Compound & Space group & Functional & Formation energy [eV atom⁻¹] \\
\hline
SrFeSbO5 & #2 & r²SCAN & -2.12 \\
GaAsTe & #62 & vdW-DF3-opt2 & -0.19 \\